Calculated properties

With rev-vdW-DF2, we obtain for CF₂C(O)CC(CF)O* on Cu(111) (remark: this method missed its lab check) a ΔEf [H₂O(g)/CH₄(g)/HF(g)/H₂(g) reference] of 11.65 eV. Calculations on CH₃CHCH* on Mo(111) with RPBE//rev-vdW-DF2 (remark: the same calculation in rev-vdW-DF2 missed its lab check) yield a formation energy relative to CH₄(g) and H₂(g) of 2.84 eV. With HSE06 (relaxed in HSE06), we obtain for nitrogen substituting for oxygen in amorphous indium gallium zinc oxide (In:Ga:Zn = 5:1:3) (at an O site originally bonded to Ga at 1.79 Å, Zn at 1.88 Å, In at 2.10 Å, Fermi level at the conduction band minimum, against ½N2 and ½O2) (remark: a learned potential made the glass; not checked against measurements, and a related check on crystals missed; one site in one model) a formation energy in charge state +1 of 4.79 eV, a formation energy in charge state 0 of 4.75 eV and a formation energy in charge state -1 of 4.83 eV. Calculations on N_O in low-density a-InGaZnO₄ (5.53 g/cm³) (at an O site originally bonded to Ga at 1.87 Å, In at 2.11 Å, In at 2.24 Å, In at 2.42 Å, Fermi level at the conduction band minimum, against ½N2 and ½O2) with DFT-r2SCAN (remark: a learned potential made the glass; not checked against measurements, and a related check on crystals missed; one site in one model; includes a lasting rearrangement of the glass) yield a formation energy in charge state +1 of 4.92 eV. Calculations on c-C(CH₂CH₃)CH₂CH₂CH₂CH₂/Ru(10-11) with r2SCAN+rVV10//rev-vdW-DF2 (remark: the same calculation in rev-vdW-DF2 missed its lab check) yield a formation energy relative to CH₄(g) and H₂(g) of 4.66 eV. Calculations on Mo(CO)₅ adsorbed on Si-terminated t-MoSi₂(112) with rev-vdW-DF2 (remark: this method missed its lab check) yield a formation energy ΔEf with respect to solid molybdenum and gaseous CH₄, H₂O and H₂ of 8.42 eV. With rev-vdW-DF2, we obtain for c-CH₂CH₂CH₂CHCHCH/W(110) (remark: this method missed its lab check) a formation energy relative to CH₄(g) and H₂(g) of 3.62 eV. With r2SCAN+rVV10//rev-vdW-DF2, we obtain for Rh(CH2CHCHCH2)Cp adsorbed on Rh(211) precovered with 11.2 H per nm² (1.78 nm² cell) (remark: the same calculation in rev-vdW-DF2 missed its lab check on clean surfaces; the slab's lower magnetic state isn't used) a formation energy (against Rh(CH2CHCHCH2)Cp(g)) of -3.46 eV. Calculations on Al(CH3CH(CH2)CH3)Cp adsorbed on Al/Ni-terminated NiAl(110) with r2SCAN+rVV10//rev-vdW-DF2 (remark: the same calculation in rev-vdW-DF2 missed its lab check) yield a formation energy, ΔE_form, using solid Al, CH₄ gas and H₂ gas as references of 7.94 eV. With RPBE//rev-vdW-DF2, we obtain for adsorbed CH on Ir(111) with preadsorbed Zn at 15.5 atoms/nm² (1.03 nm² cell) (remark: the same calculation in rev-vdW-DF2 missed its lab check on clean surfaces) a formation energy relative to CH₄(g) and H₂(g) of 3.17 eV and a coverage-induced change in adsorption energy from the clean surface (positive if weaker) of 2.35 eV. With optB88-vdW//rev-vdW-DF2, we obtain for HCO adsorbed on Si-terminated NbSi2(10-12) (remark: the same calculation in rev-vdW-DF2 missed its lab check) a formation energy (gas-phase references: CH₄, H₂O, H₂) of 1.05 eV. With rev-vdW-DF2, we obtain for Ta(CH₃O)₃ adsorbed on the Al-terminated Al₃Ta(110) surface (remark: this method missed its lab check) a formation energy ΔEf with respect to solid tantalum and gaseous CH₄, H₂O and H₂ of -0.31 eV. With RPBE//rev-vdW-DF2, we obtain for cyclo[CCCH₂CCHCHCHCH] on Si-terminated PtSi(011) (axes b < a < c) (remark: the same calculation in rev-vdW-DF2 missed its lab check) a formation energy relative to CH₄(g) and H₂(g) of 12.30 eV. Calculations on interstitial O₂ in an amorphous In–Ga–Zn oxide with atomic ratio In:Ga:Zn = 2:1:1 (at a site beside a void where it rests at charge 0 as a triplet O2 molecule, with O bonded to no metal, and O bonded to Zn at 2.38 Å, In at 2.63 Å, Fermi level at the conduction band minimum, against O2 gas) with HISS (remark: a learned potential made the glass; not checked against measurements, and a related check on crystals missed; without dispersion; one site in one model) yield a formation energy in charge state 0 of 1.25 eV, a formation energy in charge state -1 of 0.28 eV and a formation energy in charge state -2 of -1.05 eV. Calculations on an O vacancy near the interface of amorphous Al2O3 on amorphous SiO2 (4.7 Å into the amorphous SiO2 from interface 1, at a site bonded to 2 Si, Fermi level at the VBM of amorphous Al2O3, against O2 molecules) with DFT-r2SCAN (remark: one site in one model; not checked against measurements) yield a defect formation energy in charge state +2 of 3.00 eV and a defect formation energy in charge state 0 of 5.66 eV. With DD-PBE0, we obtain for the Cl dopant at the O site of amorphous In-Zn-O with cation ratio In:Zn = 1:2 (at an O site originally bonded to Zn at 1.95 Å, Zn at 2.03 Å, In at 2.12 Å, In at 2.51 Å, Fermi level at the conduction band minimum, against ½Cl2 and ½O2) (remark: a learned potential made the glass; not checked against measurements; one site in one model) a formation energy in charge state +1 of 1.02 eV. Calculations on CH₃CHCH adsorbed on the N/Ti termination of TiN(100) with optB88-vdW//rev-vdW-DF2 (remark: the same calculation in rev-vdW-DF2 missed its lab check) yield a formation energy relative to CH₄(g) and H₂(g) of 2.96 eV. With DFT-HSE06, we obtain for substitutional N at the O site in amorphous Ga₂O₃ (at an O site originally bonded to Ga at 1.83 Å, Ga at 1.90 Å, Ga at 1.93 Å, Fermi level at the conduction band minimum, against ½N2 and ½O2) (remark: a learned potential made the glass; not checked against measurements, and a related check on crystals missed; one site in one model) a formation energy in charge state +1 of 6.28 eV and a formation energy in charge state -1 of 3.20 eV. With DFT-HSE06, we obtain for the N₂ interstitial in amorphous Ga-Zn oxide with a cation ratio of Ga:Zn = 5:1 (at a site beside a void where it rests at charge 0 as an N2 molecule, with N bonded to no metal, and N bonded to Ga at 2.27 Å, Fermi level at the conduction band minimum, against N2 gas) (remark: a learned potential made the glass; not checked against measurements; without dispersion; one site in one model) a formation energy in charge state 0 of 1.24 eV. Calculations on RhH on Si-terminated MnP-type RhSi(011), axes b < a < c with RPBE//rev-vdW-DF2 (remark: the same calculation in rev-vdW-DF2 missed its lab check) yield a ΔE_form with Rh(s) and H₂(g) as reference states of 0.24 eV.